{"formula": "Si substituting for Cu at the coincidence interface of Al-terminated θ-CuAl2(001) with TiN(001)", "case": "A = 0.72 nm² per solute, coincidence lattice of 1:4 surface meshes, azimuthal rotation 0°, TiN strained by 0.3% and 0.3%", "xc": "PBEsol", "remark": "not checked against measurements; an idealized interface, with no sites tried inside the TiN", "segregation energy from a substitutional site in bulk CuAl2 (negative if bound) (most stable site) [eV]": 0.38}
{"formula": "ordered Ga0.125Al0.875N", "sg": "Cm", "case": "Si_Al defect, ordered alloy, Wyckoff position 4b, coordinated by 4 N at an average distance of 1.89 Å", "xc": "HSE06", "remark": "a further charge may be stable; this method missed its lab check", "highest stable charge [e]": 1, "lowest stable charge [e]": 0.00}
{"formula": "beta-Si3N4", "case": "Si_i defect, charge +3, spin 1/2, about Cs symmetry, nucleus: Si with 4 N at 1.64 to 1.81 Å and 2 Si at 2.44 to 2.46 Å, part of the defect, 2.46 Å from the atom with the most spin", "xc": "PBEsol on HSE06 geometries", "net spin on the atom (in its Voronoi cell) [electrons]": 0.005}
{"formula": "ionizing electron–Mo(C2H4)(CO) collision producing Mo(C2H4) + CO⁺ + 2e in the gas phase", "xc": "B2GP-PLYP-D3(BJ)//ωB97X-D3(BJ)", "remark": "not checked against measurements; a ground state's spin is unsure", "thermochemical threshold energy at 0 K [eV]": 15.26}
{"formula": "the fcc Rh(111) / 4 atomic planes of rock-salt TaC(001) / fcc Rh(111) junction", "case": "listed from the bottom up, matched at 5:3:5 surface cells, strained by up to 2.9%, each crystal's close-packed rows turned from the last one's by 14° then 14°, the two leads aligned", "xc": "r2SCAN", "remark": "this method missed its lab check; an idealized interface; it has moments that may be an artifact", "work of adhesion (between the TaC and the upper Rh) [J/m²]": 3.06}
{"formula": "aqueous cleavage of the Si-O bond of Si(CH3)2-O in the ring Si(CH3)2O(SiH2O)2 (a cluster model of a low-k organosilicate) by HF", "case": "associative attack at 1 molar etchant, with 3 more water molecules included explicitly", "xc": "ωB97M-V/SMD//B3LYP-D4", "remark": "this method missed its lab check; in ωB97M-V/SMD it lies below a neighboring minimum, so is no barrier from that side", "Gibbs energy of the first transition state relative to the separated reactants (Si-F forms and 2 H transfers, 25 °C) [kJ/mol]": 82.4, "Gibbs energy of the second transition state relative to the separated reactants (Si-O breaks and 2 H transfers, 25 °C) [kJ/mol]": 87.0}
{"formula": "methylated amorphous SiO2 (a model of SiOCH), with 2.8 Si-CH3 and 1.4 OH per nm²", "case": "reaction O-H* + SiMe3(OMe) → O-SiMe3* + MeOH (SiMe3(OMe) = methoxytrimethylsilane), 1.45 nm² cell, gas at 10 Pa", "xc": "transition-state theory on r2SCAN+rVV10", "remark": "not checked against measurements; one patch of a glass that a learned potential made; the slab may have a lower form", "Arrhenius activation energy of desorption of the gaseous product (250 °C) [eV]": 0.35, "log10 of the prefactor of desorption of the gaseous product in s⁻¹ (250 °C)": 15.9, "log10 of the rate constant of desorption of the gaseous product in s⁻¹ (250 °C)": 12.6}
{"formula": "the gas-phase dissociative ionization e⁻ + BH3(thf) → BH3 + THF⁺ + 2 e⁻", "case": "thf: tetrahydrofuran", "xc": "PBE0-D3(BJ)//ωB97X-D3(BJ)", "remark": "not checked against measurements", "thermochemical threshold energy at 0 K [eV]": 9.96}
{"formula": "BaCu4As2 (barium copper arsenide)", "sg": "R-3m", "case": "crystal structure from r2SCAN", "xc": "HSE06 + Boltzmann transport with a constant relaxation time", "remark": "the same calculation in r2SCAN missed its lab check on Hall coefficients for a constant mean free path", "ordinary weak-field Hall coefficient at 295 K (negative if electron-like) (field along a) [×10⁻¹⁰ m³/C]": -15.6, "ordinary weak-field Hall coefficient at 295 K (negative if electron-like) (field along c) [×10⁻¹⁰ m³/C]": 18.9, "ordinary weak-field Hall coefficient at 295 K (negative if electron-like) (averaged over directions) [×10⁻¹⁰ m³/C]": -4.07}
{"formula": "an isolated pair of neutral Be and Lu atoms", "case": "lowest electronic state found, classical scattering by the repulsive part of the potential, by centre-of-mass energy", "xc": "scalar-relativistic CCSD(T)", "remark": "not checked against measurements; less sure, as one determinant describes the pair poorly", "momentum-transfer cross section (at 100 eV) [Å²]": 2.39, "momentum-transfer cross section (at 300 eV) [Å²]": 1.30, "momentum-transfer cross section (at 1000 eV) [Å²]": 0.603, "momentum-transfer cross section (at 3000 eV) [Å²]": 0.266}
{"formula": "gas-phase DEA reaction AsFCl2 + e⁻ → AsCl2⁻ + F", "xc": "B2GP-PLYP-D3(BJ)//ωB97X-D3(BJ)", "remark": "not checked against measurements; a ground state's spin is unsure", "thermochemical threshold energy at 0 K [eV]": 2.77}
{"formula": "non-crystalline In-Zn oxide of metal composition In:Zn = 1:3", "case": "O atom (bonded to 4 Zn; 2.85 Å from the defect) at an O vacancy (charge 0; the missing O was bonded to 1 In and 3 Zn; nearest metals In at 1.7 Å, Zn at 1.8 Å, Zn at 1.9 Å, Zn at 2.3 Å and Zn at 3.4 Å)", "xc": "r2SCAN", "remark": "not checked against measurements; a learned potential made the glass; with the core hole its sign may differ", "initial-state O 1s binding-energy shift (relative to its element's mean in the defect-free film) [eV]": 0.23, "initial-state O 1s binding-energy shift (relative to the same atom without the defect) [eV]": 0.25}
{"formula": "α-Ga2O3", "case": "Sn_Ga defect", "xc": "HSE06", "remark": "this method missed its lab check", "highest stable charge [e]": 1, "lowest stable charge [e]": 0.00}
{"formula": "vacancy-compensated Y-doped ZrO2 (monoclinic, P21/c) with 6.25% Y on cation sites and 1.56% vacancies on O sites", "case": "coherent with the (001) plane of the polar phase at +3% biaxial strain, in its own most stable orientation, one SQS supercell (Zr30Y2O63)", "xc": "HSE06 on r2SCAN+rVV10 geometries", "remark": "not checked against measurements", "highest filled level relative to the polar Pca21 film's (aligned at the anions) [eV]": 0.03, "lowest empty level relative to the polar Pca21 film's (aligned at the anions) [eV]": 0.33}
{"formula": "Zn/Ti co-doped rocksalt AlN with 12.5% Zn and 12.5% Ti on the cation sites", "case": "zero pressure, one Al36Zn6Ti6N48 SQS", "xc": "r2SCAN", "remark": "not checked against measurements", "lattice constant a [Å]": 4.108}
{"formula": "TiO2 with a rutile-type crystal structure", "case": "P1 phase, epitaxially strained in the (101) plane to match MoO2", "xc": "r2SCAN+rVV10", "remark": "not checked against measurements", "strain energy relative to the stress-free cell [meV per formula unit]": 103.6, "mean in-plane stress (positive if tensile) [GPa]": 10.8, "strain imposed on the film's plane through the basal lattice constant (positive if tensile) [%]": 5.76, "strain imposed on the film's plane through lattice constant c (positive if tensile) [%]": -5.76}
{"formula": "gas-phase reaction CoCl2Br⁻ → CoClBr⁻ + Cl", "xc": "ωB97M-V//ωB97X-D3(BJ)", "remark": "not checked against measurements", "dissociation energy at 0 K [eV]": 3.67}
{"formula": "CH3N(C)CHCNC adsorbed on the Co(0001) surface", "xc": "RPBE//rev-vdW-DF2", "remark": "the same calculation in rev-vdW-DF2 missed its lab check", "formation energy (against CH4(g), NH3(g) and H2(g)) [eV]": 9.46}
{"formula": "InGaZnO4 (indium gallium zinc oxide)", "sg": "P2/m", "case": "migration of the B interstitial, with its cations ordered, path: the lowest for long-range travel along one line, charge +3", "xc": "HSE06", "remark": "not checked against measurements", "migration barrier [eV]": 1.38}
{"formula": "Cu", "case": "F_i defect, at the energy minimum of the migration path", "xc": "PBEsol", "remark": "this method missed its lab check", "isotropic principal value of the elastic dipole (positive if it expands the crystal) [eV]": 16.5}
{"formula": "SiCl2I2* → SiCl2I* + I* on the Si-terminated tetragonal MoSi2(112) surface", "xc": "r2SCAN+rVV10//rev-vdW-DF2", "remark": "the same calculation in rev-vdW-DF2 missed its lab check", "energy of the transition state relative to the gas-phase reactant [eV]": -0.57}
{"formula": "amorphous Ga-Zn oxide (Ga:Zn = 2:1)", "case": "Ga atom (bonded to 4 O; 3.52 Å from the defect) at interstitial H (charge +1; as a hydroxyl; nearest metals Ga at 2.4 Å, Zn at 2.5 Å, Ga at 2.7 Å, Ga at 2.8 Å and Zn at 2.8 Å)", "xc": "HSE06 on r2SCAN geometries", "remark": "such values missed their lab check; a learned potential made the glass", "quadrupole coupling C_Q of ⁷¹Ga [MHz]": 23.1}
{"formula": "AlHF* → AlH* + F* on Al/Co-terminated CoAl(110)", "xc": "r2SCAN+rVV10//rev-vdW-DF2", "remark": "this method puts whole depositions too far uphill; the slab's lower magnetic state isn't used", "reaction energy (each species adsorbed separately) [eV]": 1.51}
{"formula": "the aqueous equilibrium CH4S ⇌ CH3S⁻ + H⁺", "case": "ligand, in any protonation state: methanethiolate", "xc": "ωB97M-V/SMD//B3LYP-D4 with 12 explicit outer waters plus a DLPNO-CCSD(T) correction found without them", "remark": "the method's mean absolute error on like measurements is 1.0 log units; a structure keeps a stray imaginary mode", "pKa at 25 °C": 10.2}